Crystal & System & Functional & Remark & Result \\
\hline
an O vacancy with added H near the interface of amorphous HfO2 on amorphous In3GaZn2O8 & 0.5 Å into the amorphous In3GaZn2O8 from interface 1 & HISS & one site in one model; the passivant doesn't stay bonded at the defect; the same calculation in HSE06 missed its lab check & +3/+1 CTL referenced to the VBM of amorphous In3GaZn2O8 2.18 eV \\
oxygen vacancy near the a-Al2O3/a-In3GaZn2O8 interface & distance from interface 2 into the amorphous Al2O3: 0.4 Å & r2SCAN meta-GGA & one site in one model; one charge is only metastable; includes a wider rearrangement of the stack; the same calculation in HSE06 missed its lab check & +1/0 CTL referenced to the VBM of amorphous In3GaZn2O8 1.21 eV \\